Simulation summary

Task: estimate the sX-LDA result for the PtSe(1 0 1) surface in P42/m (9.6 Å thick layer).
Answer: conduction band minimum below the vacuum level 5.29 eV

Q: What does r2SCAN give for the point defect V_O× (4-fold site) in AgRuO3 in Pmmm (periodic cell with 30 atoms)?
A: The average outward relaxation of the first-neighbor shell around the defect is -0.059 Å and the maximum host-atom displacement Δr_max is 0.177 Å.

Q: What does r²SCAN+D3(BJ)-ATM give for Br substituting for N in wurtzite AlN in P63mc (1 in 36)?
A: The substitution energy is 9.87 eV.

Q: What does PBEsol give for Rh3MnCa2 in R-3m?
A: The density of states N(E) averaged over approximately E_F ± 0.4 eV is 0.767 states/eV per atom and the largest atomic spin magnetic moment is 3.194 μ_B.

Q: What does PBEsol+DMFT give for the point defect Fe_Co in Co2BaF6 in P-31m (substituted fraction x = 1/6)?
A: The maximum long-time d-shell magnetic moment in the paramagnetic phase is 3.912 μ_B and the instantaneous d-shell moment (maximum over sites) is 3.922 μ_B.

Q: What does r2SCAN give for the BiInAg(1 0 0) surface in Immm (6.2 Å thick layer) (remark: doubtful)?
A: The density of states N(E) averaged over approximately E_F ± 0.2 eV is 0.331 states/eV per atom.

Task: estimate the r²SCAN+rVV10 result for the Al2InNiIr2Ti3(0 1 0) surface in Amm2 (12.5 Å thick layer).
Answer: surface formation energy 3.03 J m⁻²

Q: What does r2SCAN give for the point defect Si_i× in Y3NaSiS7 in P63 (periodic cell with 24 atoms)?
A: The calculated maximum gap around the Fermi energy is 1.198 eV and the calculated HOMO-LUMO energy gap ΔE_HL is 1.198 eV.